Simulation summary

| Compound | System | Method | Remark | Result |
|---|---|---|---|---|
| amorphous InGaZnO4 with a low mass density of 4.75 g cm⁻³ | nearest metal to an H on metal at interstitial H (charge -1) | LAK on r2SCAN geometries | such values missed their lab check, which had only other elements; a learned potential made the glass; some sites aren't minima in HSE06; some sites include a lasting rearrangement of the glass; most sites probably have a lower form | size of the quadrupole coupling C_Q of ¹¹⁵In (mean over 10 sites where that is In) 314 MHz; size of the quadrupole coupling C_Q of ¹¹⁵In (lowest of 10 sites where that is In) 74 MHz; size of the quadrupole coupling C_Q of ¹¹⁵In (highest of 10 sites where that is In) 462 MHz; scatter (1σ) of the size of the quadrupole coupling C_Q of ¹¹⁵In (over 10 sites where that is In) 140 MHz; size of the quadrupole coupling C_Q of ¹¹⁵In (mean over the 6 sites where it's bonded to 4 O and 1 H) 352 MHz; size of the quadrupole coupling C_Q of ¹¹⁵In (mean over the 3 sites where it's bonded to 5 O and 1 H) 202 MHz |
| amorphous In-Ga-O with In:Ga = 3:1 | nearest metal to an H on metal at interstitial H (charge -1) | DFT (r2SCAN) | such values missed their lab check, which had only other elements; a learned potential made the glass; some sites aren't minima in HSE06; some sites include a lasting rearrangement of the glass; most sites probably have a lower form | size of the quadrupole coupling C_Q of ¹¹⁵In (mean over 13 sites where that is In) 231 MHz; size of the quadrupole coupling C_Q of ¹¹⁵In (lowest of 13 sites where that is In) 86 MHz; size of the quadrupole coupling C_Q of ¹¹⁵In (highest of 13 sites where that is In) 534 MHz; scatter (1σ) of the size of the quadrupole coupling C_Q of ¹¹⁵In (over 13 sites where that is In) 112 MHz; size of the quadrupole coupling C_Q of ¹¹⁵In (mean over the 4 sites where it's bonded to 4 O and 1 H) 328 MHz; size of the quadrupole coupling C_Q of ¹¹⁵In (mean over the 8 sites where it's bonded to 5 O and 1 H) 186 MHz |
| amorphous mixed oxide of indium, gallium and zinc in the atomic proportions 3:2:1 | metal atom (of those within 4 Å) whose 1s level changes most at an O vacancy (charge +2) | HSE06 on r2SCAN geometries | such values missed their lab check, which had only other elements; a learned potential made the glass | size of the quadrupole coupling C_Q of ¹¹⁵In (mean over 4 sites where that is In) 291 MHz; size of the quadrupole coupling C_Q of ¹¹⁵In (lowest of 4 sites where that is In) 202 MHz; size of the quadrupole coupling C_Q of ¹¹⁵In (highest of 4 sites where that is In) 352 MHz; scatter (1σ) of the size of the quadrupole coupling C_Q of ¹¹⁵In (over 4 sites where that is In) 67 MHz |
| amorphous mixed oxide of indium, gallium and zinc in the atomic proportions 4:2:3 | metal with a share of the trapped electrons at an O vacancy holding one H (charge -1; with two electrons trapped on metals) | DFT (r2SCAN) | such values missed their lab check, which had only other elements; a learned potential made the glass; most sites may ionize in a larger cell; some sites include a lasting rearrangement of the glass; most sites are probably less stable than at charge +1 | size of the quadrupole coupling C_Q of ¹¹⁵In (mean over 18 sites where that is In) 260 MHz; size of the quadrupole coupling C_Q of ¹¹⁵In (lowest of 18 sites where that is In) 117 MHz; size of the quadrupole coupling C_Q of ¹¹⁵In (highest of 18 sites where that is In) 454 MHz; scatter (1σ) of the size of the quadrupole coupling C_Q of ¹¹⁵In (over 18 sites where that is In) 84 MHz; size of the quadrupole coupling C_Q of ¹¹⁵In (mean over the 6 sites where it's bonded to 3 O) 299 MHz; size of the quadrupole coupling C_Q of ¹¹⁵In (mean over the 3 sites where it's bonded to 3 O and 1 H) 285 MHz |